First-principles data

Within HSE06, a Ge dangling bond (backed by two Si and one Ge) with added OH near the interface of SiO2 on relaxed Si0.5Ge0.5(001) (located in Si0.5Ge0.5, interface 1 at a distance of 0.9 Å) (remark: one site in one model; one charge is only metastable; a lower structure may be missing; the passivant also bonds to other atoms; its rebonding leaves an atom further out short of a bond; this method missed its lab check) is found to have an E_t − E_v (+2/+1), Si0.5Ge0.5 of -0.27 eV, an E_t − E_v (+2/0), Si0.5Ge0.5 of -0.41 eV and an E_t − E_v (+1/0), Si0.5Ge0.5 of -0.55 eV.